At the derived from HSE06, and from a hydrogen-like model (on r²SCAN's band mass), and from the study of a defect (r²SCAN, against HSE06's band edges) level, F on the O site in Rb4ThO4 in C2/m shows a defect formation energy of the ionised donor at the conduction band edge of 0.97 eV.

At the derived from HSE06, and from the study of a defect (r²SCAN+rVV10, against HSE06's band edges) level, Cl on the S site in Sb3AsS6 in Pmc21 shows a defect formation energy of the ionised donor at the conduction band edge of 0.57 eV.

According to derived from HSE06, and from the study of a defect (r²SCAN, against HSE06's band edges), Co on the Fe site in iron sulfarsenide in P21/c has a defect formation energy of the ionised donor at the conduction band edge of 1.04 eV.

According to derived from HSE06, and from the study of a defect (r²SCAN, against HSE06's band edges), Co on the Fe site in arsenopyrite-type FeAsTe has a defect formation energy of the ionised donor at the conduction band edge of 0.95 eV.